First-principles data

Crystal & Space group & Method & Bulk modulus [GPa] \\
\hline
Nb$_{4}$WSb$_{4}$O$_{19}$ & Cc & r2SCAN & 68 \\
Heusler Ru2NbGa & Fm-3m & r2SCAN & 252 \\
MgZr & P4/nmm & r2SCAN & 61 \\
cesium tellurium iodide (Cs$_{2}$TeI$_{6}$) & Fm-3m & r2SCAN & 10 \\
ZnAl2 & P-3m1 & r2SCAN & 91 \\
Ga$_{2}$GeSiSe$_{2}$ & R3m & r2SCAN+rVV10 & 40 \\
GdTi14Ge16TaO48 & R3 & r2SCAN+U+rVV10 & 48 \\
PtIn & C2/m & r2SCAN & 146 \\
Li$_{10}$Lu$_{10}$O$_{19}$ & P2$_{1}$/m & r2SCAN & 127 \\
L10 NiPt & - & r2SCAN & 234 \\
Cu$_{2}$MgSiSe$_{3}$S & Pmn2$_{1}$ & r2SCAN+rVV10 & 71 \\
Sc4O3N2 & Cmcm & r2SCAN & 189 \\
CsLa$_{2}$AgSe$_{4}$ & C2/m & r2SCAN+rVV10 & 38 \\
Ni$_{2}$AlGe & P2$_{1}$ & r2SCAN & 169 \\
Fe$_{3}$Pt$_{2}$Al & P2/m & r2SCAN & 190 \\
Sc$_{3}$InO$_{6}$ & Pcca & r2SCAN & 179 \\